DFT-r2SCAN gives Ru3Sr4O10 (Cmce) a formation energy of -2.18 eV/atom.

r2SCAN+rVV10 gives Sn3Ca9Si4O16I8 (P1) a density of 4.34 g/cm³, an energy above competing phases of 26 meV/atom and a cohesive energy of 5.26 eV/atom.

DFT-r2SCAN gives AlIrFeTi (F-43m) a shear modulus of 145 GPa and a Young's modulus of 359 GPa.

DFT-HSE06 gives Lu4Li4K2O9 (C2/m) an electronic permittivity of 3.24, a lowest optical vibration at Γ of 43 cm⁻¹ and a highest vibration at Γ, with the longitudinal shift of 717 cm⁻¹.